r²SCAN gives CrCo5 (Cmmm) (remark: doubtful) an atomic volume of 11.1 Å³/atom.
PBEsol gives Mg4CdTe5 (I-4m2) an atomic volume of 33.6 Å³/atom.
HSE06 gives Cd3Mg3S2Se4 (P3m1) a calculated band-gap energy of 2.29 eV.
SCAN predicts that NaSbW2O8 (I-4) (remark: doubtful: it includes the strain energy of another functional's geometry) has a formation energy from the elements of -2.08 eV/atom.
r²SCAN predicts that BaIrO2 (Cmcm) has a calculated band-gap energy of 0.00 eV.
DD-RSH-CAM gives Ba2MgSe2Cl2 (I4/mmm) a calculated smallest direct gap of 4.379 eV.
HSE06 predicts that Ti2VNi (P4/mmm) (remark: without LO-TO splitting) has a maximum zone-center phonon frequency (no LO-TO splitting) of 308 cm-1.
PBEsol+SOC predicts that MnNiPdSe6 (P312) (remark: not the ground state) has an average DOS within approximately ±0.2 eV of the Fermi level of 0.422 states/eV per atom, a maximum local spin moment of 2.881 Bohr magnetons and a largest single-atom μ_orb (magnitude) of 0.034 Bohr magnetons.